Within r2SCAN meta-GGA, monoclinic SrLa3Rh4O12 [Pm] is found to have an elastic constant (C11) of 251 GPa, an elastic constant (C12) of 139 GPa, an elastic constant (C13) of 175 GPa, an elastic constant (C22) of 311 GPa, an elastic constant (C23) of 141 GPa and an elastic constant (C33) of 225 GPa.

orthorhombic MgNiSn2 [Cmcm] was studied in r2SCAN meta-GGA, where its elastic constant (C44) equals 12.5 GPa, its elastic constant (C55) equals 38.2 GPa and its elastic constant (C66) equals 7.0 GPa.

Within r²SCAN+U, orthorhombic Mn2O(PO4) [Pnma] is found to have an elastic constant (C11) of 116 GPa, an elastic constant (C12) of 80.3 GPa, an elastic constant (C13) of 82.8 GPa, an elastic constant (C22) of 228 GPa, an elastic constant (C23) of 116 GPa and an elastic constant (C33) of 144 GPa.

Tl2BiP2S7 [C2/c] was studied in r²SCAN+rVV10, where its elastic constant (C11) equals 57.2 GPa, its elastic constant (C12) equals 15.3 GPa, its elastic constant (C13) equals 5.4 GPa, its elastic constant (C22) equals 53.5 GPa, its elastic constant (C23) equals 11.2 GPa and its elastic constant (C33) equals 32.6 GPa.

triclinic SrZnSn(PO4)2 [P-1] was studied in r2SCAN meta-GGA, where its elastic constant (C45) equals -4.4 GPa, its elastic constant (C46) equals -3.0 GPa and its elastic constant (C56) equals 8.7 GPa.

CuMoO4-III [P-1] was studied in r2SCAN meta-GGA, where its elastic constant (C44) equals 72.4 GPa, its elastic constant (C55) equals 62.1 GPa, its elastic constant (C66) equals 70.2 GPa, its elastic constant (C14) equals -4.8 GPa, its elastic constant (C15) equals -58.4 GPa and its elastic constant (C16) equals -33.3 GPa.

Within r2SCAN meta-GGA, orthorhombic Sc6SnS4 [Cmcm] is found to have an elastic constant (C11) of 127 GPa, an elastic constant (C12) of 83.2 GPa, an elastic constant (C13) of 67.5 GPa, an elastic constant (C22) of 130 GPa, an elastic constant (C23) of 65.7 GPa and an elastic constant (C33) of 152 GPa.

tetragonal TiPd6Pt [P4/mmm] was studied in r2SCAN meta-GGA, where its elastic constant (C11) equals 317 GPa, its elastic constant (C12) equals 108 GPa, its elastic constant (C13) equals 176 GPa, its elastic constant (C33) equals 254 GPa, its elastic constant (C44) equals 93.2 GPa and its elastic constant (C66) equals 32.9 GPa.